cubic CaLaAuGe [F-43m] by vdW-DF-cx -> DOS within ~0.4 eV of EF 0.335 states/eV per atom
orthorhombic strontium dioxide [Immm], (100) surface plane, 18.9 Å slab by DFT (PBEsol) -> ionization energy 3.3 eV
hexagonal CaHgO2 [P63/mmc], (11-20) surface plane, 3.6 Å slab by DFT (r2SCAN) -> ionization energy 5.7 eV
cubic TaRuFeAl [F-43m] by rMS-RPBEl -> hole effective mass mh* harmonically averaged over directions 0.434 mₑ
monoclinic ordered In0.125Al0.875P0.25As0.75 [Pm], substitutional cadmium on the aluminum site (Cd(Al)) (site 6 of 7), 1 out of 14 by DFT (r2SCAN) -> substitution energy 1.8 eV
triclinic ZnBi2F12 [P-1], sheet, 2-layer-thick film by HISS+SOC -> calculated energy gap 5.3 eV
double perovskite strontium aluminum niobate, substitutional cobalt on the niobium site (Co(Nb)), 1 out of 4 by DFT (PBEsol) -> substitution energy 8.5 eV
tetragonal ZnIn2SnSb4 [I-42m] by PET-MAD-S 1.6 (machine-learned potential) (remark: without LO-TO splitting) -> highest-frequency Γ mode without LO–TO splitting 190 cm⁻¹
orthorhombic SrZnGa2Sn [Imm2], (100) surface plane, 8.9 Å slab by r²SCAN+SOC (remark: doubtful) -> DOS within ~0.2 eV of EF 0.338 states/eV per atom
hexagonal lanthanum lutetium oxide [P63/mmc], (11-20) surface plane, 7.6 Å slab by DFT (PBEsol) -> ionization energy 4.4 eV
monoclinic CsHgFCl2 [P21/m], (010) surface plane, 6.7 Å slab by optB88-vdW (remark: doubtful: it includes the strain energy of another functional's geometry) -> surface energy 0.3 J m⁻²
monoclinic TiInAl2N4 [Pm] by PET-OMat-S (machine-learned potential) -> TiAlN2–InAlN2 mixing energy (P3m1 endmembers as reference) 43.52 meV atom⁻¹
LaTi7Ni4 [Cm], close pair by DFT (r2SCAN) -> d_min(La–La) 3.176 Å
monoclinic Mg3Se2Te [Cc], (010) surface plane, 19.4 Å slab by MGGAC -> ionization energy 6.7 eV
tetragonal BaPdAlSi2 [I-4m2], (100) surface plane, 6.4 Å slab by DFT (r2SCAN) -> DOS within ~0.2 eV of EF 0.517 states/eV per atom
SrLa4Pt4, (100) film, about 10 Å thick, orientation given in the ordered crystal's axes, with yttrium in place of the outermost lanthanum by v2-sregTM -> DOS within ~0.2 eV of EF 0.677 states/eV per atom
tetragonal HfZr2NbN4 [P4/mmm], substitutional bismuth on the zirconium site (Bi(Zr)), 1 out of 8 by DFT (r2SCAN) -> DOS within ~0.4 eV of EF 0.338 states/eV per atom
rhombohedral thallium arsenic selenide [R3m], (11-20) surface plane, 4.9 Å slab by DFT (PBEsol) -> ionization energy 4.5 eV
rhombohedral Ti4CrCN4 [R3m], substitutional hafnium on the titanium site (Hf(Ti)) (site 2 of 4), 1 out of 16 by DFT (r2SCAN) -> lattice parameter along the a axis 3.015 Å, lattice constant c 36.66 Å, average distance from the dopant site to its 6 nearest neighbors 2.196 Å, relative change in mean atomic volume 1.324 %
rhombohedral Mo4CoGaSe2S6 [R3m] by PBEsol+DMFT -> largest local d moment surviving at long times in the paramagnet 1.518 μ_B, max. d-shell μ_inst 1.819 μ_B
CmO2 [Fm-3m] by LDA+U (remark: doubtful) -> DOS within ~0.4 eV of EF 0.562 states/eV per atom, spin polarization P close to the Fermi level 99.85 %
cubic Ba2PoMnO6 [Fm-3m] by TPSS (remark: not the ground state) -> maximum spin magnetic moment on a single atom 2.781 μ_B
tetragonal calcium dichloride, (101) surface plane, 10.4 Å slab by r²SCAN+D3(BJ) -> electron affinity (EA) 1.7 eV
triclinic Sr3Zn3Al [P-1], neutral zinc-site vacancy (V(Zn)) (next to 2 Zn), pure-element reservoirs, 28-atom supercell by PET-OMat-S (machine-learned potential) -> energy of formation 0.7 eV